DFT results

amorphous InGaZnO₄ generated with a cooling rate of 3 K/ps, Ga atom (bonded to 4 O; 3.43 Å from the defect) at an O vacancy holding one H (charge +1; as H on metal; the missing O was bonded to 1 In and 2 Ga; nearest metals Ga at 1.5 Å, Ga at 2.0 Å, In at 2.5 Å, In at 3.2 Å and Ga at 3.6 Å); r2SCAN (remark: such values missed their lab check; a learned potential made the glass; includes a lasting rearrangement of the glass); ⁷¹Ga quadrupolar coupling constant C_Q: 17.1 MHz; EFG asymmetry parameter η: 0.84